Simulation summary

We ran PBEsol on a neutral native Ra interstitial in rhombohedral SrRaBr4 (R-3m) (24-atom simulation cell) (remark: doubtful: the moment doesn't fit the electron count, so bands are partly filled on this k-mesh) and found that its calculated maximum bandgap in the neighbourhood of the Fermi energy is 3.791 eV and its calculated HOMO-LUMO energy gap ΔEHL is 0.000 eV.